## cleavage of hydrogen from surface-bound CHCCHCCF2, with CCCHCCF2 and H both staying adsorbed, on θ-CuAl2(001) terminated by aluminum
harmonic transition-state theory on optB88-vdW//rev-vdW-DF2 results
remark: the same calculation in rev-vdW-DF2 missed its lab check on barriers
lg(k_fwd/s⁻¹) at 200 °C: -0.4
lg(k_fwd/s⁻¹) at 300 °C: 1.9
lg(k_fwd/s⁻¹) at 400 °C: 3.6
log10 of the reverse reaction rate per site in s⁻¹ at unit coverages and 300 °C: 5.2
log10 of the reactive uptake coefficient per gas-surface collision at T = 300 °C: 0.0